{"formula": "isolated neutral Cl–Te diatomic system", "case": "state: lowest found, energy reference: free atoms", "xc": "scalar-relativistic Hartree-Fock", "remark": "not checked against measurements", "pair potential V(r) at r = 2 Å [eV]": 0.114, "pair potential V(r) at r = 2.2 Å [eV]": -1.108}
{"formula": "isolated neutral Si–Ti diatomic system", "case": "state: lowest found, energy reference: free atoms", "xc": "scalar-relativistic PBE0", "remark": "not checked against measurements", "pair potential V(r) at r = 1 Å [eV]": 70.15, "pair potential V(r) at r = 1.1 Å [eV]": 43.46, "pair potential V(r) at r = 1.2 Å [eV]": 27.13, "pair potential V(r) at r = 1.3 Å [eV]": 17.12, "pair potential V(r) at r = 1.4 Å [eV]": 10.69, "pair potential V(r) at r = 1.5 Å [eV]": 6.171}
{"formula": "isolated neutral Mo–Cd diatomic system", "case": "state: lowest found, energy reference: free atoms", "xc": "scalar-relativistic Hartree-Fock", "remark": "not checked against measurements", "pair potential V(r) at r = 0.8 Å [eV]": 580.5, "pair potential V(r) at r = 0.9 Å [eV]": 351.8, "pair potential V(r) at r = 1 Å [eV]": 222.1, "pair potential V(r) at r = 1.1 Å [eV]": 145.6, "pair potential V(r) at r = 1.2 Å [eV]": 98.47, "pair potential V(r) at r = 1.3 Å [eV]": 68.20}
{"formula": "isolated neutral Mg–Sr diatomic system", "case": "state: lowest found, energy reference: free atoms", "xc": "scalar-relativistic r2SCAN", "remark": "not checked against measurements", "pair potential V(r) at r = 0.5 Å [eV]": 957.8, "pair potential V(r) at r = 0.6 Å [eV]": 549.0, "pair potential V(r) at r = 0.7 Å [eV]": 325.3, "pair potential V(r) at r = 0.8 Å [eV]": 206.1, "pair potential V(r) at r = 0.9 Å [eV]": 138.9, "pair potential V(r) at r = 1 Å [eV]": 97.73}
{"formula": "isolated neutral B–Pd diatomic system", "case": "state: lowest found, energy reference: free atoms", "xc": "scalar-relativistic MP2", "remark": "not checked against measurements", "pair potential V(r) at r = 1 Å [eV]": 27.89, "pair potential V(r) at r = 1.1 Å [eV]": 14.34, "pair potential V(r) at r = 1.2 Å [eV]": 6.308, "pair potential V(r) at r = 1.3 Å [eV]": 1.458, "pair potential V(r) at r = 1.4 Å [eV]": -1.478, "pair potential V(r) at r = 1.5 Å [eV]": -3.204}
{"formula": "an isolated pair of neutral H and N atoms", "case": "lowest electronic state found, relative to the separate atoms", "xc": "scalar-relativistic r2SCAN", "remark": "not checked against measurements", "pair potential V(r) at r = 0.6 Å [eV]": 7.458, "pair potential V(r) at r = 0.7 Å [eV]": 1.270, "pair potential V(r) at r = 0.8 Å [eV]": -1.783, "pair potential V(r) at r = 0.9 Å [eV]": -3.157}
{"formula": "an isolated pair of neutral Li and Te atoms", "case": "lowest electronic state found, relative to the separate atoms", "xc": "scalar-relativistic ωB97M-V", "remark": "not checked against measurements", "pair potential V(r) at r = 0.8 Å [eV]": 85.17, "pair potential V(r) at r = 0.9 Å [eV]": 54.40, "pair potential V(r) at r = 1 Å [eV]": 35.85, "pair potential V(r) at r = 1.1 Å [eV]": 24.25, "pair potential V(r) at r = 1.2 Å [eV]": 16.59, "pair potential V(r) at r = 1.3 Å [eV]": 11.25}
{"formula": "an isolated pair of neutral Ge and W atoms", "case": "lowest electronic state found, relative to the separate atoms", "xc": "scalar-relativistic Hartree-Fock", "remark": "not checked against measurements", "pair potential V(r) at r = 0.35 Å [eV]": 8196.2, "pair potential V(r) at r = 0.4 Å [eV]": 5553.2, "pair potential V(r) at r = 0.45 Å [eV]": 3899.9, "pair potential V(r) at r = 0.5 Å [eV]": 2806.7, "pair potential V(r) at r = 0.6 Å [eV]": 1484.5, "pair potential V(r) at r = 0.7 Å [eV]": 812.5}
{"formula": "an isolated pair of neutral Ga and Ag atoms", "case": "lowest electronic state found, relative to the separate atoms", "xc": "scalar-relativistic PBE0", "remark": "not checked against measurements", "pair potential V(r) at r = 2.2 Å [eV]": -1.375}
{"formula": "isolated neutral B–Sc diatomic system", "case": "state: lowest found, energy reference: free atoms", "xc": "scalar-relativistic r2SCAN", "remark": "not checked against measurements", "pair potential V(r) at r = 0.8 Å [eV]": 59.75, "pair potential V(r) at r = 0.9 Å [eV]": 34.21, "pair potential V(r) at r = 1 Å [eV]": 19.70, "pair potential V(r) at r = 1.1 Å [eV]": 11.53, "pair potential V(r) at r = 1.2 Å [eV]": 6.811, "pair potential V(r) at r = 1.3 Å [eV]": 3.860}
{"formula": "isolated neutral F–Ru diatomic system", "case": "state: lowest found, energy reference: free atoms", "xc": "scalar-relativistic MP2", "remark": "not checked against measurements", "pair potential V(r) at r = 1.3 Å [eV]": 6.292, "pair potential V(r) at r = 1.4 Å [eV]": 1.437, "pair potential V(r) at r = 1.5 Å [eV]": -1.369}
{"formula": "isolated neutral P–Mn diatomic system", "case": "state: lowest found, energy reference: free atoms", "xc": "scalar-relativistic LDA", "remark": "not checked against measurements", "pair potential V(r) at r = 1.8 Å [eV]": -2.541, "pair potential V(r) at r = 2 Å [eV]": -3.142}
{"formula": "isolated neutral Mg–Zr diatomic system", "case": "state: lowest found, energy reference: free atoms", "xc": "scalar-relativistic LDA", "remark": "not checked against measurements", "pair potential V(r) at r = 0.2 Å [eV]": 9034.6, "pair potential V(r) at r = 0.25 Å [eV]": 5596.5, "pair potential V(r) at r = 0.3 Å [eV]": 3642.6, "pair potential V(r) at r = 0.35 Å [eV]": 2490.7, "pair potential V(r) at r = 0.4 Å [eV]": 1780.0, "pair potential V(r) at r = 0.45 Å [eV]": 1313.8}
{"formula": "isolated neutral Cl–Mo diatomic system", "case": "state: lowest found, energy reference: free atoms", "xc": "scalar-relativistic Hartree-Fock", "remark": "not checked against measurements", "pair potential V(r) at r = 0.6 Å [eV]": 762.4, "pair potential V(r) at r = 0.7 Å [eV]": 471.6, "pair potential V(r) at r = 0.8 Å [eV]": 298.7, "pair potential V(r) at r = 0.9 Å [eV]": 189.3, "pair potential V(r) at r = 1 Å [eV]": 121.8, "pair potential V(r) at r = 1.1 Å [eV]": 79.40}
{"formula": "isolated neutral K–Ni diatomic system", "case": "state: lowest found, energy reference: free atoms", "xc": "scalar-relativistic LDA", "remark": "not checked against measurements", "pair potential V(r) at r = 0.2 Å [eV]": 9976.9, "pair potential V(r) at r = 0.25 Å [eV]": 6177.9, "pair potential V(r) at r = 0.3 Å [eV]": 3967.8, "pair potential V(r) at r = 0.35 Å [eV]": 2658.4, "pair potential V(r) at r = 0.4 Å [eV]": 1860.7, "pair potential V(r) at r = 0.45 Å [eV]": 1354.7}
{"formula": "isolated neutral Mg–Co diatomic system", "case": "state: lowest found, energy reference: free atoms", "xc": "scalar-relativistic PBE0", "remark": "not checked against measurements", "pair potential V(r) at r = 1.6 Å [eV]": 4.660, "pair potential V(r) at r = 1.8 Å [eV]": 1.900, "pair potential V(r) at r = 2 Å [eV]": 0.458, "pair potential V(r) at r = 2.2 Å [eV]": -0.235}